Calculated properties

1. MnPt2Al (P4/mmm), (110) surface, 16.1 Å film: hybrid DFT (HSE06) (remark: not the ground state) calculated band gap 0.00 eV
2. Cu$_{2}$MnRb$_{2}$Te$_{4}$ (C2/m), (001) slab, 9.6 Å film: PBEsol+DMFT largest lasting moment of a d shell in the paramagnet 3.772 μB, largest instantaneous moment of a d shell 3.890 μB
3. Pt2AuZn7 (P3m1), (11-20) surface, 8.5 Å film: hybrid DFT (HSE06) work function 4.53 eV
4. WTi2Si2C5 (R3m), N substituting for C (site 5 of 5), 20% N: DFT (r2SCAN) density of states within about 0.4 eV of the Fermi level 0.244 states/eV per atom